DFT results

(0 1 0)-oriented Ag$_{2}$GeTe$_{3}$ surface in Cc, slab thickness = 20.0 Å / DFT (PBEsol) / ionization potential (IP): 4.81 eV
(10$\bar{1}$0)-oriented LiTl$_{2}$TiCl$_{6}$ surface in R$\bar{3}$, slab thickness = 6.0 Å / r2SCAN meta-GGA / ionization potential (IP): 4.87 eV
(0 1 0)-oriented CaNb$_{2}$O$_{6}$ surface in C2/m, slab thickness = 5.7 Å / HSE06 hybrid DFT / ionization potential (IP): 7.57 eV
(0 0 1)-oriented CsPO$_{2}$H$_{2}$ surface in Pnma, slab thickness = 11.9 Å / HSE06 hybrid DFT / ionization potential (IP): 6.44 eV
(1 0 0)-oriented Mg$_{3}$SSe$_{2}$ surface in Immm, slab thickness = 9.5 Å / DFT (PBEsol) / ionization potential (IP): 4.86 eV
(1 1 0)-oriented La$_{3}$AgO$_{6}$ surface in P2/m, slab thickness = 9.5 Å / DFT (PBEsol) / ionization potential (IP): 5.44 eV
(0 1 0)-oriented In$_{2}$GaP$_{2}$As surface in Cm, slab thickness = 6.1 Å / r2SCAN meta-GGA / ionization potential (IP): 5.34 eV
(11$\bar{2}$0)-oriented Hf$_{2}$PtNiSi$_{2}$ surface in R3m, slab thickness = 4.2 Å / r2SCAN meta-GGA / ionization potential (IP): 3.95 eV
(1 0 0)-oriented Pb$_{2}$AuI$_{7}$ surface in P$\bar{1}$, slab thickness = 12.9 Å / HSE06 hybrid DFT / ionization potential (IP): 6.48 eV
(0 1 0)-oriented Cs$_{2}$BaI$_{4}$ surface in C2/m, slab thickness = 7.6 Å / SG4 / ionization potential (IP): 5.11 eV
BiSbSeTe$_{2}$ in R$\bar{3}$m, sheet, 1 ML / r2SCAN+D3(BJ) (remark: doubtful) / ionization potential (IP): 5.29 eV
(11$\bar{2}$0)-oriented Pb$_{2}$CdSnTe$_{4}$ surface in R3m, slab thickness = 11.2 Å / r2SCAN meta-GGA / ionization potential (IP): 4.85 eV
(1 0 0)-oriented Y$_{2}$MnAsO$_{8}$ surface in I$\bar{4}$m2, slab thickness = 10.6 Å / HSE06 hybrid DFT / ionization potential (IP): 7.67 eV
(11$\bar{2}$0)-oriented NaBeSb surface in P6$_{3}$/mmc, slab thickness = 6.2 Å / HSE06 hybrid DFT / ionization potential (IP): 4.78 eV
(1 0 0)-oriented Mg$_{3}$MnO$_{4}$ surface in I4/mmm, slab thickness = 8.5 Å / BEEF-vdW (remark: not the ground state) / ionization potential (IP): 2.63 eV
InSiS$_{3}$ in P$\bar{3}$1m, sheet, 1 ML / rev-vdW-DF2 / ionization potential (IP): 6.55 eV
(1 0 0)-oriented Cd$_{3}$Zn$_{2}$S$_{3}$Se$_{2}$ surface in Imm2, slab thickness = 8.1 Å / HSE06 hybrid DFT / ionization potential (IP): 6.30 eV
(1 0 0)-oriented BaCuSF surface in P4/nmm, slab thickness = 16.1 Å / N12-SX / ionization potential (IP): 3.78 eV
(0 1 0)-oriented YMoN$_{3}$ surface in Ama2, slab thickness = 14.4 Å / r2SCAN+SOC / ionization potential (IP): 4.83 eV
(1 0 0)-oriented SrS$_{3}$ surface in Aea2, slab thickness = 16.9 Å / optB88-vdW / ionization potential (IP): 4.73 eV
(0 1 0)-oriented In$_{3}$Al$_{2}$P$_{4}$As surface in Imm2, slab thickness = 6.1 Å / HSE06 hybrid DFT / ionization potential (IP): 5.52 eV
(1 0 0)-oriented Cd$_{4}$MnS$_{4}$Se surface in I$\bar{4}$, slab thickness = 4.6 Å / HISS / ionization potential (IP): 6.91 eV
(11$\bar{2}$0)-oriented Pb$_{4}$SnSSe$_{4}$ surface in R3m, slab thickness = 6.4 Å / DFT (PBEsol) / ionization potential (IP): 4.42 eV
(1 0 0)-oriented Na$_{2}$CrO$_{4}$ surface in I$\bar{4}$2m, slab thickness = 13.8 Å / HSE06 hybrid DFT / ionization potential (IP): 7.76 eV
(1 0 0)-oriented orthorhombic YInO$_{3}$ surface, slab thickness = 8.7 Å / HSE06 hybrid DFT / ionization potential (IP): 6.70 eV
CuC$_{3}$NH$_{4}$I, N$_\text{C}^{0}$ center (next to 1 H) in a sheet, 40-atom supercell / r2SCAN meta-GGA (remark: doubtful) / ionization potential (IP): 4.28 eV
(1 1 0)-oriented MgCd$_{2}$Te$_{3}$ surface in Cmc2$_{1}$, slab thickness = 9.0 Å / HSE06 hybrid DFT / ionization potential (IP): 6.10 eV
BeSnSb2, (110) film, about 11 Å thick (on the ordered crystal's own axes), with As for the outermost Sb / HSE06 hybrid DFT / ionization potential (IP): 5.01 eV
TlF3 in Pnma, (010) surface, 3.5 Å film / HSE06 hybrid DFT / ionization potential (IP): 10.97 eV
NaFeGe2O6 in C2/c, (001) surface, 5.3 Å film / r2SCAN meta-GGA (remark: not the ground state) / ionization potential (IP): 6.72 eV
(1 0 0)-oriented In$_{2}$Al$_{3}$P$_{2}$As$_{3}$ surface in C2, slab thickness = 9.1 Å / DFT (PBEsol) / ionization potential (IP): 4.71 eV
GeBiTe$_{3}$ in P$\bar{3}$1m, sheet, 4 ML / rMS-RPBEl / ionization potential (IP): 4.87 eV